* I2 La2 O8 Sb1 Y3 in No. 107: HSE06 energy of mixing ΔE$_{mix}$ (reference states: LaY$_{2}$O$_{4}$I and LaSb$_{2}$O$_{4}$I, both in space group P4/mmm) -35.62 meV per atom